DFT results

monoclinic Nb₆C₅, r2SCAN structure, axes c < a < b by r2SCAN + SOC -> ⟨vF⟩ 4.65 ×10⁵ m/s
HfO₂:Sr (6.25 cat%) in the monoclinic P21/c phase with compensating V_O on 3.12% of sites, clamped to the polar phase's (001) plane at -2% biaxial strain, in its own lowest orientation, one quasi-random Hf30Sr2O62 cell by r2SCAN+rVV10 -> average Born effective charge of Sr 2.65 e, average Born effective charge of Hf 5.09 e, average Born effective charge of O -2.55 e
a-InGaZnO₄ at a low density of 5.24 g/cm³, Zn atom (bonded to 3 O and 1 H; to 5 O without the defect; 1.63 Å from the defect) at an O vacancy holding one H (charge -1; as H on metal; the missing O was bonded to 1 In, 1 Ga and 1 Zn; nearest metals Zn at 1.6 Å, Ga at 2.1 Å, In at 2.7 Å, In at 3.6 Å and In at 3.7 Å) by HSE06 on r2SCAN geometries (remark: such values missed their lab check; a learned potential made the glass; metals trap two of the electrons, and in HSE06 such forms are almost never as stable as charge +1; includes a lasting rearrangement of the glass) -> C_Q(⁶⁷Zn) -24.2 MHz
In-Ga-Zn oxide (amorphous, 3:1:2 metal atomic ratio), O atom (bonded to 2 In and 1 Zn; 3.80 Å from the defect) at an O vacancy holding one H (charge +1; as H on metal; the missing O was bonded to 3 In and 1 Zn; nearest metals Zn at 1.7 Å, In at 2.2 Å, In at 2.5 Å, In at 2.6 Å and In at 3.4 Å) by r²SCAN (remark: not checked against measurements; a learned potential made the glass; includes a lasting rearrangement of the glass; without the cell's charged background, about 0.2 eV higher per unit of positive charge; with the core hole its sign may differ) -> initial-state O 1s core-level binding energy shift relative to the O average in the defect-free film 0.36 eV, defect-induced initial-state shift in the O 1s binding energy of the same atom 0.10 eV
gas-phase reaction ZrCl → Zr + Cl by a collision-limit estimate on CCSD(T)//PBE0-D3(BJ) (remark: not checked against measurements; spin-orbit coupling is treated only roughly; a ground state's spin is unsure) -> upper limit of log10 k∞ (k∞ in s⁻¹) at 200 °C -33.2, upper limit of log10 k∞ (k∞ in s⁻¹) at 300 °C -24.8, upper limit of log10 k∞ (k∞ in s⁻¹) at 400 °C -19.0
hydrolysis of the Ge–O bond of Ge(OH)₃-OSi(OH)₃ (a cluster model of SiGe oxide) in aqueous solution, 3 further explicit waters, in pure water, associative path by r2SCAN-D4/SMD//B3LYP-D4 (remark: this method missed its lab check) -> maximum Gibbs energy rise from the reactants or any minimum to a later transition state at 25 °C 36.8 kJ mol⁻¹, log₁₀(k_TST/s⁻¹) per bond (pure H₂O, 25 °C) 6.4
α-cristobalite SiO₂(101) surface with 4.9 NH₂/nm², band of the Si-N stretch of NH2 bonded to Si (mixed with the motion of the slab's own bonds; one mode per cell) at the reacting site after the step N-H* + Hf(NEtMe)4 → N-Hf(NEtMe)3* + HNEtMe, 1.6 nm² cell by PBEsol (remark: not checked against measurements; one of several forms of this termination; the product may have lower forms) -> IR intensity per cell with the field normal to the surface 3.5 km/mol
Si(001)-2x1:H containing one P atom in the subsurface position right below the reaction site, reaction Ge2H6(g) + H* → GeH3* + GeH4(g) (exchange with a surface group; the two bonds swap partners) at a surface Si atom, 2.36 nm² cell by RPBE//r2SCAN+rVV10 (remark: not checked against measurements) -> adsorption energy before reaction (negative if bound) 0.38 eV, reaction energy from separated reactants to separated products 0.10 eV, ΔE_rxn from the separated reactants to the adsorbed products, prior to desorption 0.30 eV, ΔE_des of the gaseous product -0.20 eV
near-interface oxygen vacancy in a-SiO₂/a-InGaZnO₄, 5.5 Å into the amorphous SiO2 from interface 1, total charge 0, reaction: Si-Si + H2 → Si-H + H-Si by HISS + transition-state theory with a kT/h prefactor (remark: one path at one site in one model; may include a change elsewhere in the stack; not checked against measurements) -> log₁₀ of the forward reaction rate (s⁻¹) including zero-point energy at 125 °C -18.5, log₁₀ of the forward reaction rate (s⁻¹) including zero-point energy at 400 °C -5.4, log10 of the reverse-reaction rate per second with zero-point vibrational energy correction, 125 °C -22.9, log10 of the reverse-reaction rate per second with zero-point vibrational energy correction, 400 °C -8.0
clean Mo(110), I atom (bonded to 3 Mo of the surface) of reacted EtI (split into C2H5 (on Mo) and I (on Mo)), coverage 0.89 per nm² by r2SCAN+rVV10 (remark: other products may be lower) -> shortest I–Mo_surf bond distance 2.85 Å, length of the longest bond from iodine to surface molybdenum 2.86 Å, height relative to the topmost heavy atom of the surface before adsorption 2.3 Å
hydroxylated (0001) surface of α-Al₂O₃ at a bridging OH coverage of 15.3 nm⁻², band of the Si-H stretch of SiH2 bonded to Cl and O (2 modes per cell) at the reacting site after the step O-H* + SiH2Cl2 → O-SiH2Cl* + HCl, 1.4 nm² cell by PBEsol (remark: the product may have lower forms) -> average length of the stretching bonds 1.493 Å
bare TiN(100), MoF6 adsorbed on a full inhibitor layer of acetic acid (bound by AcOH → C2H3O2* + ½ H2; 5.6 per nm²), 1.78 nm² cell by rev-vdW-DF2//r2SCAN+rVV10 (remark: not checked against measurements; its electronic state is in doubt; the adsorbed precursor is ionized, so this holds only at about one per cell) -> molecular adsorption energy, E(surface + molecule) − E(surface) − E(molecule) -1.41 eV